Computed values

We ran SevenNet-l3i5 (machine-learned potential) on Al1 Co2 Cu2 Ga1 Ti2 in P$\bar{4}$m2 (remark: doubtful: it relaxed to a cell whose proportions differ from the given one's by over 8%) and found that its elastic constant C44 is 62.86 GPa, its Poisson's ratio (Hill average) is 0.405, its longitudinal speed of sound in a polycrystal is 5.160 km/s, its transverse speed of sound in a polycrystal is 2.062 km/s and its elastic Debye temperature is 296.8 K.